{"compound": "IrMoO₄", "space_group": "#65", "method": "DFT-PBE", "remark": "not the ground state", "Fermi-level density of states [states/eV per atom]": 0.368, "DOS spin polarization near EF [%]": 23.67, "maximum atom-resolved spin moment [μB]": 0.616}
{"compound": "Bi2Te3-type indium sesquitelluride", "method": "DFT (LDA)", "Fermi-level density of states [states/eV per atom]": 0.255}
{"compound": "HfZrN", "space_group": "Cmmm", "system": "at 8 GPa", "method": "LAK", "Fermi-level density of states [states/eV per atom]": 0.387}
{"compound": "Pt₄SiGe₃", "space_group": "#146", "method": "AM05", "Fermi-level density of states [states/eV per atom]": 0.241}
{"compound": "SbGaSe₂Te", "space_group": "#160", "method": "r2SCAN+D3(BJ)-ATM", "Fermi-level density of states [states/eV per atom]": 0.081}
{"compound": "CdIn", "space_group": "Cmmm", "method": "LAK", "Fermi-level density of states [states/eV per atom]": 0.417}
{"compound": "TaV₂MoCN₃", "space_group": "#156", "system": "biaxial ε∥ = -1.2%, (0001) plane", "method": "DFT-PBEsol", "Fermi-level density of states [states/eV per atom]": 0.273}
{"compound": "theta-tantalum(III) nitride", "space_group": "#187", "system": "biaxial ε∥ = +1.2%, (0001) plane", "method": "WC+SOC", "Fermi-level density of states [states/eV per atom]": 0.023}
{"compound": "Y₆AlC₂Pb", "space_group": "#123", "system": "biaxial ε∥ = -1%, (001) plane", "method": "DFT (LDA)", "Fermi-level density of states [states/eV per atom]": 0.309, "total energy per atom referenced to zero strain [meV atom⁻¹]": 3.248, "average in-plane stress (tensile positive) [GPa]": -2.352}
{"compound": "RhCo", "space_group": "#187", "system": "biaxial ε∥ = +0.5%, (11-20) plane", "method": "rVV10", "Fermi-level density of states [states/eV per atom]": 1.115, "mean Fermi speed [10⁵ m/s]": 3.579, "DOS spin polarization near EF [%]": -27.37, "maximum atom-resolved spin moment [μB]": 1.933, "total energy per atom referenced to zero strain [meV atom⁻¹]": 0.701, "average in-plane stress (tensile positive) [GPa]": 2.025}
{"compound": "Cr₂MoCN₂", "space_group": "#38", "system": "P = 4 GPa", "method": "DFT-r2SCAN", "Fermi-level density of states [states/eV per atom]": 0.555}
{"compound": "SnWS₂Se₂", "space_group": "#156", "method": "DFT-r2SCAN", "Fermi-level density of states [states/eV per atom]": 0.206}